First-principles data

Th2CH3 (space group P-3m1, No. 164) | r²SCAN with the coupling to phonons | linear specific heat coefficient at the r2SCAN level: 8.37 mJ/(mol K²)
CsCuO (space group Cmcm, No. 63) | the Bethe-Salpeter equation (on r²SCAN's bands) | BSE binding energy of the lowest singlet exciton: 0.506 eV | splitting between the lowest singlet and the lowest bright exciton: 0.000 meV | energy spacing from the lowest singlet exciton (S1) to the first nondark one: 0.000 meV | first bright exciton's total oscillator strength: 1.42 per nm³ | oscillator strength of the first bright exciton along its strongest polarization direction: 4.3 per nm³ | ΔEST: 45.0 meV
VH2 (space group I4/mmm, No. 139) | r²SCAN | ω_max(Γ) without LO-TO splitting: 1331 cm^-1 | wavenumber of the softest optical phonon: 1084 cm^-1 | H vibrational wavenumber (in phase with its own images): 1202 cm^-1
ZrNBr (space group R-3m) | r²SCAN+D4 | effective hole mass mh* along the direction of smallest mass: 0.69 m0 | hole effective mass in the heaviest direction: 1.70 m0 | energy separation between the highest and second-highest valence bands at the VBM k-point: 0.83 eV | mean valence-band hole mass parallel to the layers: 1.70 m0